When the (0 1 0) surface of Sr$_2$CaGa$_2$Ge$_2$ (space group #71) (thickness t = 9.2 Å) is calculated with HSE06, the calculated energy band gap is 0.0 eV.
We ran HSE06 on the (1 1 0) surface of Hf$_4$MnRh$_3$ (space group #123) (thickness t = 4.5 Å) and found that its calculated energy band gap is 0.0 eV.
When the (010) surface of CaCuBi (space group Pnma) (6.9 Å film) is calculated with HSE06, the calculated energy band gap is 0.4 eV.
When the (1 0 0) surface of HfTi$_4$MoN$_6$ (space group #12) (thickness t = 4.5 Å) is calculated with HSE06, the calculated energy band gap is 0.0 eV.
We ran vdW-DF3-opt2 on Si$_3$C$_2$Ge (space group #31) and found that its calculated energy band gap is 0.0 eV.
When the (10$\bar{1}$1) surface of CaAg$_2$S$_2$ (space group #164) (thickness t = 9.5 Å) is calculated with HSE06, the calculated energy band gap is 2.1 eV.
When IrRu$_4$Ni$_3$ (space group #10) is calculated with HSE12, the calculated energy band gap is 0.0 eV.
When a two-dimensional structure of rhombohedral arsenic (number of layers: 1) is calculated with GW (G0W0@HSE06), the calculated energy band gap is 3.2 eV. Experiment gives bulk As (amorphous) a band gap of 1.18 eV (300 K).